Crystal, Case, Theory, Remark, q_Bader(attacked Mg) [e], Leaving O Bader charge [e], Bader charge of the molecule-derived attacking H [e], Bader charge on the transferred H atom [e]
MgSiO3 glass, "reaction Mg-O + H2 → Mg-H + H-O of one molecule with one Mg-O bond, site: 2.21 Å Mg–O bond (typical), attacked Mg CN 5 (O), leaving O with 2 Si and 1 Mg neighbours at 90° and 120° to the bond, transition state", r2SCAN+rVV10, a learned potential made the glass; other bonds change too; the highest of 2 saddles, 1.64, -1.54, -0.69, 0.67